First-principles data

Within r2SCAN+rVV10, the reaction Zr(C2H5)2* + F* + Zn(C2H5)2(g) → Zr(C2H5)3* + ZnF(C2H5)(g) at the added Zr atom (originally bonded to 6 F) on β-ZrF4(100) decorated with a single ZrF4 unit (1.54 nm² cell) (remark: not checked against measurements) is found to have a reaction energy ΔE for taking up the ligand of 2.01 eV.